Simulation summary

compound	symmetry	case	functional	result
PdAu14In	Amm2, orthorhombic	-	HSE06	density of states within about 0.4 eV of the Fermi level 0.231 states/eV per atom
V2CoNiSi2	R-3m, rhombohedral	neutral vacant Ni site, 24-atom supercell	r2SCAN	density of states within about 0.4 eV of the Fermi level 0.736 states/eV per atom; spin polarisation near the Fermi level 0.32 %; net spin moment of the cell 7.457 μB; largest spin moment on one atom 1.387 μB
ordered Nb2W0.5Mo0.5	P2/m, monoclinic	-	PBEsol	density of states within about 0.4 eV of the Fermi level 0.928 states/eV per atom
Co3Ni3Cu	P63/m	neutral Ni vacancy, 28-atom cell	r2SCAN	density of states within about 0.4 eV of the Fermi level 0.910 states/eV per atom; spin polarisation near the Fermi level -67.77 %; net spin moment of the cell 30.94 μB; largest spin moment on one atom 2.046 μB
Sr3HfNb2O9	P4/mmm	-	r2SCAN-L	density of states within about 0.4 eV of the Fermi level 0.182 states/eV per atom
RhPd4Pt4	Cm, monoclinic	-	PBEsol	density of states within about 0.4 eV of the Fermi level 1.637 states/eV per atom; energy of mixing from RhPt8 and RhPd8 in the I4/mmm structure -21.06 meV/atom
LaYBi	I4/mmm	Zr substituting for La, 1 in 10	PBEsol	density of states within about 0.4 eV of the Fermi level 0.958 states/eV per atom
TiPtAuCu	I-4m2	-	r2SCAN+SOC	density of states within about 0.4 eV of the Fermi level 0.667 states/eV per atom